First-principles data

Task: estimate the r2SCAN+rVV10 result for (P$_{3}$N$_{5}$H$_{5}$Cl$_{4}$)(P$_{2}$O$_{2}$NCl$_{4}$) (P$\bar{1}$).
Answer: first-neighbor distance r(N–H) 1.02 Å, first-neighbor distance r(P–O) 1.48 Å, first-neighbor distance r(P–N) 1.56 Å and first-neighbor distance r(P–Cl) 1.99 Å

Q: What does r2SCAN+rVV10 give for GdYH$_{2}$Br$_{4}$ (P$\bar{6}$m2)?
A: The total magnetic moment per atom is 0.00 μ_B/atom.

Task: estimate the r2SCAN+rVV10 result for La$_{2}$NiTe (R$\bar{3}$m).
Answer: DOS(E$_{F}$) (with SOC) 0.37 per eV per atom

Task: estimate the DFT-r2SCAN result for ZrRuAl (Cmcm).
Answer: average Bader charge of Zr 1.52 e, average Bader charge of Ru -2.81 e and average Bader charge of Al 1.29 e

Q: What does r2SCAN+U give for Tl2NpF6 (P42/mnm)?
A: The fully spin-polarised energy range at the top of the valence band is 1.15 eV and the opposite-spin CBM relative to the overall CBM is 0.25 eV.

Task: estimate the DFT-r2SCAN result for VNi$_{3}$Pd$_{2}$ (Cmmm).
Answer: orbital-resolved DOS at E$_{F}$ for V 3d (eV⁻¹ per V atom) 1.26, orbital-resolved DOS at E$_{F}$ for Ni 3d (eV⁻¹ per Ni atom) 0.84 and orbital-resolved DOS at E$_{F}$ for Pd 4d (eV⁻¹ per Pd atom) 0.45

Q: What does r2SCAN+rVV10 give for Cs$_{5}$AsP$_{4}$Se$_{12}$ (P4$_{2}$/m)?
A: The first-neighbor distance r(P–Se) is 2.13 Å, the first-neighbor distance r(As–Se) is 2.68 Å and the first-neighbor distance r(Cs–Se) is 3.62 Å.

Q: What does r2SCAN+U+rVV10 give for Cs$_{2}$CrI$_{2}$Cl$_{2}$ (Cmce)?
A: The energy above the ground-state hull is 0.0 meV per atom, the theoretical density is 4.13 g/cm3 and the ΔE$_{f}$ with SOC is -1.629 eV per atom.

Task: estimate the DFT-r2SCAN result for Pd6Cu5Zn (Cmmm).
Answer: colour parameter L* 83, a* coordinate in CIELAB color space 0.00, color parameter b* 5 and metric chroma C*$_{ab}$ 5

Task: estimate the r2SCAN+rVV10 result for Rb$_{3}$PmEr$_{2}$S$_{6}$ (C2/m).
Answer: first-neighbor distance r(Er–S) 2.74 Å, first-neighbor distance r(Pm–S) 2.82 Å and first-neighbor distance r(Rb–S) 3.26 Å

Task: estimate the DFT-r2SCAN result for MgCoPd$_{6}$ (P4/mmm).
Answer: mean atoms-in-molecules (AIM) basin volume for Mg 5.3 Å^3, mean atoms-in-molecules (AIM) basin volume for Co 11.0 Å^3 and mean atoms-in-molecules (AIM) basin volume for Pd 16.9 Å^3

Q: What does r2SCAN+rVV10 give for Rb$_{2}$SnCl$_{4}$F$_{2}$ (C2/m)?
A: The average Bader charge of Rb is 0.89 e, the average Bader charge of Sn is 2.41 e, the average Bader charge of Cl is -0.66 e and the average Bader charge of F is -0.77 e.

Q: What does DFT-r2SCAN give for Ti4ZnGa3 (Fmmm)?
A: The principal EFG component V$_{zz}$ at the Ti site is 3.21 ×10²¹ V/m², the EFG asymmetry parameter η at the Ti site is 0.01, the magnitude of C$_{Q}$(Ti) is 19.2 MHz, the highest nuclear quadrupole resonance frequency of titanium is 4.10 MHz, the principal EFG component V$_{zz}$ at the Zn site is -5.01 ×10²¹ V/m² and the EFG asymmetry parameter η at the Zn site is 0.02.

Task: estimate the DFT-r2SCAN result for Gd3CoAlS7 (P63).
Answer: volume per atom 20.8 Å³ per atom

Task: estimate the r2SCAN+U+rVV10 result for RbBiCuBr$_{6}$ (P1).
Answer: volume per atom 34.6 Å³ per atom

Task: estimate the DFT-r2SCAN result for KLiSeO$_{3}$·2H$_{2}$O (P1).
Answer: K 3p orbital occupancy per atom 6.0, DOS-weighted average of E − E$_{VBM}$ over occupied K 3p states -12.00 eV, H 1s orbital occupancy per atom 0.4, DOS-weighted average of E − E$_{VBM}$ over occupied H 1s states -6.95 eV, Se 4p orbital occupancy per atom 2.2 and DOS-weighted average of E − E$_{VBM}$ over occupied Se 4p states -4.40 eV